Within r2SCAN+rVV10, Cs2PbI2F2 in I4/mmm, No. 139 is found to have an E_form of -2.08 eV/atom.
Within r2SCAN+rVV10, BiScO2Br2 in Pmma, No. 51 is found to have an E_form of -2.13 eV/atom.
Within r2SCAN+rVV10, stannic sulfide in I41/amd, No. 141 is found to have an E_form of -0.30 eV/atom. In the lab, SnS2 (berndtite, P-3m1) shows a formation enthalpy of -36.7 kcal/mol, or -0.53 eV/atom.
BiRhSe in P213, No. 198 was studied in r2SCAN+rVV10, where its E_form equals -0.50 eV/atom.
ScZrPdN in Cmcm was studied in r2SCAN, where its E_form equals -1.31 eV/atom.
Within LDA, HgPb2 in I4/mmm, No. 139 is found to have an E_form of 0.00 eV/atom. Measurements on HgPb2 (phase not stated) find a formation enthalpy of 0.05 kcal/mol.
Within r2SCAN, ferroelectric tin hexathiohypodiphosphate is found to have an E_form of -0.41 eV/atom.
Within r2SCAN, Sr7Ag3 in P63mc, No. 186 is found to have an E_form of -0.17 eV/atom.
plumbous iodide in I41/amd, No. 141 was studied in r2SCAN+rVV10, where its E_form equals -0.68 eV/atom. Experiment gives PbI2 (P-3m1) a formation enthalpy of -175.39 kJ/mol (single crystal, 298.15 K).
germylpotassium in P21/m, No. 11 was studied in r2SCAN+rVV10, where its E_form equals -0.19 eV/atom.
Within r2SCAN+rVV10, KCuAl2Te4 in Ama2 is found to have an E_form of -0.62 eV/atom.
Within r2SCAN, Rb2ScInO4 in Pmma, No. 51 is found to have an E_form of -2.32 eV/atom.